Computed values

a single Ir adatom on Ir(111) with Zr in a quarter of its top layer by RPBE (remark: not checked against measurements; functionals disagree on its spin; the added element's arrangement is assumed) → lowest-barrier direction's hop activation energy 0.712 eV, energy barrier for the exchange mechanism with a surface atom 1.055 eV
[NbOF2(OH)2(H2O)]⁻ = [NbOF2(OH)3]²⁻ + H⁺ (aqueous) by r2SCAN-D4/SMD//B3LYP-D4 with no outer waters and a literature proton hydration energy (remark: the same calculation in ωB97M-V/SMD missed its lab check; the method's mean absolute error on like measurements is 4.0 log units) → acid ionization constant (pK_a) at 25 °C 12.4
single gas-phase pair of neutral Xe atoms, lowest state found, head-on (180° c.m. scattering), c.m. energies by scalar-relativistic Hartree-Fock (remark: the same calculation in r2SCAN missed its lab check on noble gases' repulsion below 80 eV) → classical turning point at 1000 eV 0.761 Å, classical turning point at 3000 eV 0.541 Å
quartz (SiO2) [No. 154], F(i)–H(i), charge 0, atom: O with 1 H at 0.97 Å and 1 Si at 1.65 Å, 1.0 Å from the defect by r2SCAN ΔSCF (remark: such values missed their lab check) → O 1s core-electron binding energy shift (ΔCEBE) relative to the pristine lattice 0.55 eV, O 1s BE shift due to initial-state effects, relative to the perfect lattice 0.45 eV, screening contribution to the O 1s binding-energy shift with respect to the pristine crystal 0.10 eV
gas-phase abstraction from SiH2Cl2 by CH3 to form SiHCl2 and CH4 by ωB97M-V//ωB97X-D3(BJ) → ΔH_rxn at 298 K -52.9 kJ/mol, ΔG_rxn (100 °C, 1 bar) -53.0 kJ/mol, ΔG_rxn (200 °C, 1 bar) -52.7 kJ/mol, ΔG_rxn (300 °C, 1 bar) -52.2 kJ/mol, ΔG_rxn (400 °C, 1 bar) -51.5 kJ/mol
isolated system of one neutral molybdenum atom and one neutral technetium atom, for the lowest-energy unrestricted determinant found by scalar-relativistic ωB97M-V (remark: unlike r2SCAN's) → N↑ − N↓ at 0.3 Å separation 1, N↑ − N↓ at 0.45 Å separation 1, N↑ − N↓ at 0.5 Å separation 1
non-crystalline Ga-Zn oxide of metal composition Ga:Zn = 5:1, Ga atom (bonded to 4 O; 3.81 Å from the defect) at interstitial H (charge -1; as H on metal; nearest metals Zn at 1.7 Å, Ga at 1.7 Å, Zn at 3.1 Å, Ga at 3.2 Å and Zn at 3.2 Å) by HSE06 on r2SCAN geometries (remark: such values missed their lab check; a learned potential made the glass; usually not the lowest form at this charge; includes a lasting rearrangement of the glass) → ⁷¹Ga C_Q 28.5 MHz
amorphous InGaZnO4 with 6.9 OH per nm², O atom (in HMgO; bonded to H and Mg, and to Zn of the surface) of the adsorbed product of the step O-Mg(C5H5)* + H2O → O-Mg(OH)* + CpH (earlier: MgCp2 binds at O-H and loses Cp as CpH), coverage 0.86 per nm² by HSE06 ΔSCF on r2SCAN+rVV10 geometries (remark: its lab check passed, but had no case like this; one small patch, and a learned potential made the glass; the surface is metastable, as it has a lower form; the product may have lower forms) → binding energy E_b of the oxygen 1s level with respect to the vacuum level of the surface without adsorbates (calibrated to one measured line) 536.09 eV, O 1s binding energy shift relative to the substrate peak 1.55 eV
CH3CHCH2(ads) → CH2CHCH2(ads) + H(ads) on the Mo(111) surface by rev-vdW-DF2 (remark: this method missed its lab check) → activation barrier relative to the adsorbed reactant 0.28 eV, apparent activation energy relative to the gas-phase reactant -1.24 eV
Si36F8O68 model of FSG (SiOF) containing 7 atom % F, reaction Si-O + HF → Si-F + H-O of one molecule with one Si-O bond, scission of one 1.63 Å bond chosen for its low-energy product, with 4 O around the attacked silicon and 2 Si subtending 123° at the leaving oxygen by PBE0-D3(BJ) on r2SCAN+rVV10 geometries (remark: not checked against measurements; the glass is a bond-switching model) → pre-reactive complex energy relative to the separated reactants (free molecule and empty glass) -0.31 eV
N(CH3)2 adsorbed on the Ru(0001) surface by RPBE//rev-vdW-DF2 (remark: the same calculation in rev-vdW-DF2 missed its lab check) → formation energy (gas-phase references: CH4, NH3, H2) 2.27 eV
sinoite (Si2N2O), N(O)–H(i), charge +1, spin 1/2, about Cs symmetry, nucleus: O with 2 Si at 1.61 to 1.63 Å, 4.97 Å from the atom with the most spin, mean of 2 alike by DFT-HSE06 → smallest-magnitude principal value of the ¹⁷O hyperfine tensor -1.88 MHz, oxygen-17 hyperfine interaction tensor eigenvalue with the middle absolute value -2.02 MHz, ¹⁷O A-tensor eigenvalue of largest magnitude -4.72 MHz, core-polarization contribution to the ¹⁷O isotropic hyperfine coupling constant 0.67 MHz